First-principles data

According to ωB97X-D3(BJ), the transition state of the gas-phase reaction Hf(MeCp)2(CH3)2 + Si(NH2)4 → Hf(NHSi(NH2)3)(MeCp)2(CH3) + CH4 (singlet path; second reactant: a molecular model of an amino group; surface modeled: silicon nitride) has an interatomic distance R(Hf-C) of the cleaving bond of 2.64 Å, a MBO of the breaking Hf–C bond of 0.59, an interatomic distance R(H-N) of the cleaving bond of 1.27 Å, a MBO of the breaking H–N bond of 0.31, a d(Hf–N) of the forming bond of 2.30 Å and a Hf–N Mayer bond order (forming bond) of 0.59.
According to HSE06 ΔSCF on r2SCAN+rVV10 geometries, an N atom (in C5H15N2Si; bonded to 2 C and Si; accepting an H bond from O) of the adsorbed product of the step O-H* + SiMe2(NMe2)2 → O-SiMe(NMe2)2* + CH4 on amorphous SiO2 with 4.1 OH per nm² (coverage 0.69 per nm²) (remark: not checked against measurements; one small patch, and a learned potential made the glass; the surface is metastable, as it has a lower form; the product may have lower forms) has a N 1s binding energy shift relative to N bonded to 2 C and one Si in gas-phase SiMe2(NMe2)2 of 0.78 eV.
At the rev-vdW-DF2 level, dissociation of adsorbed cyclo[C(CH2CH3)CH2CH2CH2CH2CH2] into cyclo[C(CH2CH3)CH2CH2CH2CH2CH]* and H* on Mo(110) (remark: not checked against measurements) shows a surface reaction energy ΔE, each adsorbate in its own cell of -0.78 eV.
At the HSE06+rVV10 on r2SCAN+rVV10 geometries level, one Ti atom on free-standing pristine monolayer 1T-ZrS2 (remark: not checked against measurements; assumes that the spin changes freely) shows a penetration barrier through the sheet from the landing site of 2.87 eV.
At the r2SCAN+rVV10//rev-vdW-DF2 level, cyclo-CH(O)CH2CH2CHCHCH2CH2CH adsorbed on Cu(111) (remark: the same calculation in rev-vdW-DF2 missed its lab check) shows a formation energy taking H2O(g), CH4(g) and H2(g) as reference states of 8.81 eV.
According to rev-vdW-DF2//r2SCAN+rVV10, the reaction Hf* + 4 Cl* + iPrOH(g) → Hf vacancy + HfCl3(OiPr)(g) + HCl(g) at a top Hf atom (originally bonded to 4 O and 3 Cl) on chlorinated monoclinic HfO2(-111), with 9.2 Cl per nm² (1.31 nm² cell) (remark: r2SCAN+rVV10 missed its lab check on which materials etch; includes the strain of a crowded layer; may include a rearrangement of the surface) has an overall reaction energy, normalised to the number of atoms removed of 0.76 eV.
According to r2SCAN+rVV10, tetragonal (P42/nmc) ZrO2 with uncompensated O vacancies on 3.12% of the O sites (clamped to the polar phase's (111) plane at 0% biaxial strain, in its own lowest orientation, Zr32O62 cell) has an effective coordination number of Zr of 6.5, an average bond length lav of Zr of 2.154 Å, an effective coordination number of O of 3.3 and an average bond length lav of O of 2.154 Å.
At the ωB97M-V/SMD//B3LYP-D4 with no outer waters level, [Pb(NH2OH)(H2O)5]²⁺ dissolved in water (distorted pentagonal pyramidal, singlet, ligand bound by 1 O on N, protonated at amine N; ligand, in any protonation state: hydroxylamine) shows an E(HOMO) of -10.360 eV, an E_LUMO (possibly a diffuse state) of 0.523 eV, a solvation energy from a continuum solvent model of -855.1 kJ mol⁻¹ and an electric dipole moment μ (centre-of-mass origin) of 4.83 D.
At the LC-ωPBE-D3(BJ)/SMD//B3LYP-D4 level, the aqueous oxidation of the Si-C bond of SiF3-CH3 (a cluster model of a low-k organosilicate) by peracetic acid (3 further explicit waters, etchant at 1 mol/L, multistep oxidation) (remark: this method missed its lab check) shows a ΔG of the reactant complex vs. separated reactants (25 °C) of 27.5 kJ mol⁻¹, a Gibbs energy of the first transition state relative to the separated reactants (2 Si-O bonds form and H transfer, 25 °C) of 80.6 kJ/mol, a free energy of the adduct intermediate relative to the isolated reactants at 25 °C of 52.3 kJ mol⁻¹, a Gibbs energy of the second transition state relative to the separated reactants (C-O forms, Si-C breaks and O-O breaks, 25 °C) of 158.2 kJ/mol and a ΔG(separated reactants → product complex) at 25 °C of -310.9 kJ mol⁻¹.
At the B2GP-PLYP-D3(BJ)//ωB97X-D3(BJ) level, the gas-phase dissociative electron attachment e⁻ + SiOFBr → SiOF + Br⁻ (remark: not checked against measurements) shows a 0 K thermochemical limit for the reaction of 0.39 eV.
At the HSE06-D3(BJ)//r2SCAN+rVV10 level, the reaction H* + Cl* → HCl(g) (recombinative desorption) at the two atoms of one dimer (Si-H and Ge-Cl) on Si(001)-(2×1) with all other surface sites capped by H (2.36 nm² cell) (remark: r2SCAN+rVV10 missed its lab check on barriers; no saddle was found) shows an activation energy Ea of 2.48 eV.
According to rev-vdW-DF2, gaseous TiC9ClH16NSi, the monomer of Ti2(C3H9NSi)2(C5H4Me)2Cl2 (C3H9NSi has SMILES C[Si](C)(C)[N-2]) (from the crystal with space group P-421c, 4 formula units per primitive cell) has a molecular dipole moment of 3.20 D.
At the optB88-vdW//rev-vdW-DF2 level, D022 Al3Ti (I4/mmm) (remark: not checked against measurements) shows a harmonic-level free energy change on formation from the elements at 200 °C of -0.372 eV atom⁻¹, a harmonic-level free energy change on formation from the elements at 300 °C of -0.366 eV atom⁻¹ and a harmonic-level free energy change on formation from the elements at 400 °C of -0.359 eV atom⁻¹.
According to r2SCAN+rVV10 with PBEsol's Born charges and ε∞, La-doped rutile TiO2 with 2 La replacing Ti and 2 interstitial H per 8 formula units (lowest arrangement found, stress-free, space group P-1, the ideal rutile cell's axes a ≤ b, single domain at 0 K and fixed strain) (remark: this method missed its lab check; the rutile cell is probably only metastable; the rutile cell is partly reconstructed; functionals disagree over twofold along one direction; functionals disagree on whether it's polar; undoped rutile TiO2 comes out much too soft) has an average static dielectric constant of 71.2, a static dielectric constant along a of 39.0, a static dielectric constant along b of 48.6 and a static εr along c of 126.
According to RPBE//rev-vdW-DF2, the reaction Al(C2H5)3Cl* + TiCpCl2* → Ti(C2H5)CpCl2* + Al(C2H5)2Cl* on Al-terminated γ-TiAl(110) (remark: this method puts whole depositions too far uphill; may include the slab's own magnetism) has a surface reaction energy ΔE, each adsorbate in its own cell of 0.71 eV.
At the B2GP-PLYP-D3(BJ)//ωB97X-D3(BJ) level, the gas-phase ion-pair formation e⁻ + Mo(iPrCp)2H2 → Mo(iPrCp)H2⁺ (rearranged) + iPrCp⁻ + e⁻ (remark: not checked against measurements) shows a 0 K thermochemical limit for the reaction of 10.05 eV.
According to scalar-relativistic Hartree-Fock, an isolated Ge⁰–Ta⁰ atom pair (lowest electronic state found, relative to the separate atoms) (remark: not checked against measurements; lacks spin-orbit coupling, which matters here) has a pair potential V(r) at r = 1.6 Å of 13.50 eV, a pair potential V(r) at r = 1.8 Å of 5.155 eV, a pair potential V(r) at r = 2 Å of 1.484 eV and a pair potential V(r) at r = 2.2 Å of -0.211 eV.
According to HSE06 ΔSCF, an O atom (bonded to 3 Al at 1.77 to 1.85 Å; 1.6 Å into the amorphous Al2O3 from the interface) in a stack of a-Al2O3-coated a-InGaZn4O7 (remark: atoms' shifts narrowly missed their lab check; one small model of the interface; includes this model's interface dipole) has an O 1s binding energy shift relative to the average inside the amorphous InGaZn4O7 of 0.18 eV.
At the scalar-relativistic r2SCAN level, an isolated pair of neutral Ar and Cs atoms (lowest electronic state found, spin-unrestricted) shows a spin-squared expectation value ⟨S²⟩ at 0.6 Å of 0.76, a spin-squared expectation value ⟨S²⟩ at 0.7 Å of 0.75, a spin-squared expectation value ⟨S²⟩ at 0.8 Å of 0.76, a spin-squared expectation value ⟨S²⟩ at 0.9 Å of 0.75, a spin-squared expectation value ⟨S²⟩ at 1 Å of 0.75 and a spin-squared expectation value ⟨S²⟩ at 1.1 Å of 3.76.
At the PBEsol on HSE06 geometries level, copper on the silicon site in 4H-SiC (P6_3mc, #186) (4H polytype, charge 0, spin 3/2, on the hexagonal site of Si, about C3v symmetry) shows a total spin population on the C atoms of 2.08 electrons, a total spin population on the Cu atoms of 0.65 electrons and a total spin population on the Si atoms of 0.27 electrons.
At the r2SCAN+rVV10//PBE0-D3(BJ) level, the gas-phase reaction Co(iPr-amd)2 → CoH(iPr-amd) + CH3CH(CH3)NC(CH3)NC(CH3)CH3 (iPr-amd: N,N'-diisopropylacetamidinate) (remark: the same calculation in ωB97M-V missed its lab check on main-group barriers; the saddle lies below the separated products) shows an activation enthalpy ΔH‡ at 298 K, one step of 141.7 kJ mol⁻¹.
At the HSE06 on r2SCAN geometries level, a Zn atom (neighbours O at 1.88, 1.91 and 1.95 Å; nearest metal Ga at 2.97 Å; 4.56 Å from the defect) at an O vacancy (charge +1; the missing O was bonded to 1 In, 2 Ga and 1 Zn; nearest metals Ga at 1.9 Å, Ga at 2.1 Å, In at 2.3 Å, Zn at 2.5 Å and Ga at 2.9 Å) in amorphous InGaZnO4 of low density (4.75 g/cm³) (remark: a learned potential made the glass; this form is never the stable one in HSE06) shows a l = 0 component of the spin population in the atom's PAW augmentation sphere of 0.006 electrons, a p contribution to the atom's net spin in its projector augmented-wave (PAW) sphere of 0.004 electrons and a local d spin magnetization in the PAW sphere of 0.001 electrons.
At the DD-PBE0 level, H interstitial in amorphous In-Ga-O (In:Ga = 2:1) (180-atom sample no. 5) (remark: a learned potential made the glass; the activation energy is too high, to judge by measurements) shows an effective long-range hopping barrier with the deepest site as energy zero, charge +1 of 1.27 eV.
According to r2SCAN+rVV10, wurtzite GaN alloyed with Zn and Ta at 33.3% and 16.7% of the cation sites, respectively (stress-free, one quasi-random Ga24Zn16Ta8N48 cell, uniform polarization reversal through the layered hexagonal structure) has an average anion displacement during polarization switching, measured against the cations of 1.216 Å and an average dynamical charge per anion along the switching path of -3.01 e.